At the rSCAN level, CuCdMgO3 (Cmcm) (remark: doubtful) shows an electronic density of states near the Fermi level (within about 0.4 eV) of 0.289 states/eV per atom.
At the revPBE+D3(BJ) level, AlAs (Fm-3m) (using the AlP cell parameters) shows an electronic density of states near the Fermi level (within about 0.2 eV) of 0.295 states/eV per atom and a mean Fermi speed of 8.029 10⁵ m/s.
At the DFT (PBE) level, Zn3STe2 (Cm) (+3% biaxial (010) strain at constant perpendicular cell length) shows a mean distance to the closest neighbouring atom of 2.530 angstrom, a shortest Te–X distance (X in the first shell) of 2.636 angstrom and a distance from Te to its farthest first-shell neighbor of 2.765 angstrom.
At the DFT (PBEsol) level, Cs6OBr4 (R-3c) (-1.5% biaxial strain in the (10-10) plane) shows a me* of 0.35 m_0.